formula; symmetry; functional; lowest zone-centre optic mode frequency (negative when imaginary) [1/cm]
K2PbPBr; Cmmm; PET-OMAD-S (machine-learned potential); 28.69
rhombohedral In4PAsSb2; #160; PET-OMat-S (machine-learned potential); 24.74
orthorhombic PdNi; #59; EAM (force field); 106.8
orthorhombic MgZnO2; #31; DFT-PBEsol; 109.0